Calculated properties

CCSD(T)//PBE0-D3(BJ) gives the gas-phase reaction CuEt → Cu + Et (remark: the program warned about an electronic state) an enthalpy of bond dissociation at 298 K of 230.1 kJ mol⁻¹.

r²SCAN predicts that one impact of a neutral 25 eV Kr atom on (100)-oriented Si slab with a 2×1 reconstruction and every dimer atom singly terminated by F (incident along the normal, on a line that passes 1.31 Å from Si 2.5 Å below the top and 0.63 Å from Si 3.9 Å below the top, slab at 0 K, at the moment of the greatest force on the projectile) (remark: not checked against measurements; one trajectory, not a mean) has an E_pot relative to the resting slab plus the isolated projectile of 10.27 eV.

r2SCAN+rVV10 gives the band of the rock of NH2 bonded to Hf (one mode per cell) at the reacting site after the step O-HfCl3* + NH3 → O-HfCl2(NH2)* + HCl (earlier: HfCl4 binds at O-H and loses Cl as HCl) on α-cristobalite SiO2(101) surface with 4.9 single silanol groups per nm² (1.6 nm² cell) (remark: not checked against measurements; the product may have lower forms) an IR band intensity per simulation cell (electric field along the surface normal) of 0.7 km/mol.

PBE0-D3(BJ) on r2SCAN+rVV10 geometries predicts that the reaction As-As + HF → As-F + H-As of one molecule with one As-As bond in As2Se3 in the amorphous state (at one 2.57 Å bond picked for a low product, with the attacked As bonded to 2 Se and 1 As, and the leaving As to 2 Se and 1 As at angles of 97° and 98° to the bond) (remark: barely checked against measurements; a learned potential made the glass; other bonds change too; probably about 0.2 eV too low, to judge by coupled cluster on molecules; a higher saddle may lie on the way) has a TS energy (relative to the isolated molecule and bare glass) of 1.61 eV and an energy barrier relative to the most stable pre-reaction complex at the bond of 1.88 eV.

PBEsol on HSE06 geometries gives the calcium-silicon pair (Ca_Y–Si_Y) in cubic Y2O3 (charge -1, spin 1/2, on the Y site with 6 O at a mean 2.28 Å and the Y site with 6 O at a mean 2.28 Å, about C1 symmetry, nucleus: Y with 6 O at 2.20 to 2.66 Å, with the most spin) (remark: this charge is never the stable one) a N↑ − N↓ in the atom's Voronoi cell of 0.210 electrons.

rev-vdW-DF2 gives the reaction Ti(N(CH3)2)3(Cp)* → Ti(N(CH3)2)2(Cp)* + N(CH3)2* on Si-terminated C54-TiSi2(111) precovered with 4.4 I per nm² (1.82 nm² cell) (remark: the layer rearranges into a higher form than its reference, and a lower one may exist) a d(Ti–N) at the transition state for the bond being cleaved of 3.74 Å, an absolute value of the transition-state imaginary frequency, frozen slab of 137 cm⁻¹, a q_ads(TS), net Bader charge of -0.17 e and a change in forward activation energy on including zero-point energy of 0.04 eV.

r2SCAN+rVV10 gives Sn(NMe2)4 adsorbed on hydroxylated bixbyite In2O3(111), with 3.4 bridging OH per nm² (coverage 0.56 per nm², intact) (remark: not checked against measurements; a bond of the surface opens) an adsorption energy (negative if bound) of -2.25 eV.

rev-vdW-DF2 on r2SCAN+rVV10 geometries predicts that one H2O molecule in amorphous La2Si2O7 (remark: not checked against measurements; a learned potential made the glass; for the intact gas, which may also react with the glass; in some cells what the saddle joins is unconfirmed, or the barrier is only a lower bound for its path, or a lower path may be missing, or counted from a lower form of the glass, or a lower site may be missing, or the energy may include a settling of the glass) has a median diffusion barrier over 5 cells (highest point on the lowest-barrier path through the glass, relative to the lowest-energy site) of 1.86 eV.

HSE06 predicts that the boron-fluorine pair (B_Si–F_O) in HfSiO4 (space group I41/amd, #141) (charge -1, spin 1/2, about Cs symmetry, nucleus: Si with 4 O at 1.65 to 1.70 Å, 2.55 Å from the atom with the most spin) (remark: this charge is never the stable one; the isotropic part lacks core polarization) has a ²⁹Si isotropic hyperfine coupling constant of -125 MHz and an anisotropic HF interaction constant b for ²⁹Si (defined by A∥ = a + 2b) of -16.1 MHz.

PBEsol predicts that Co (space group Fm-3m, #225) (in shear on (111) along [-1-12], other stresses relaxed) has a small-strain shear modulus of 91 GPa.

r²SCAN gives a Zn atom (neighbours O at 1.91, 1.97, 2.02 and 2.13 Å; nearest metal In at 3.09 Å; 1.99 Å from the defect) at an O vacancy (charge +2; the missing O was bonded to 2 Ga and 1 Zn; nearest metals Zn at 2.0 Å, Ga at 2.4 Å, Ga at 3.0 Å, Zn at 3.5 Å and In at 3.6 Å) in amorphous In-Ga-Zn oxide (In:Ga:Zn = 1:4:1) (remark: not checked against measurements; a learned potential made the glass; without the cell's charged background, about 0.2 eV higher per unit of positive charge; with the core hole its sign may differ) an initial-state Zn 1s binding energy relative to the average for zinc in the defect-free film of 0.50 eV and an initial-state zinc 1s core-electron binding energy minus that of the same atom without the defect of 1.04 eV.

r2SCAN + T-matrix predicts that an interstitial phosphorus atom (P_i) in cubic GaAs (charge -1) (remark: not checked against measurements; the defect's scattering is probably a little low; a charged defect's resonance can depend on the cell's size) has a lowest resonance frequency of phonon scattering from scattering phase shifts, sharp and broad resonances alike of 1.6 THz.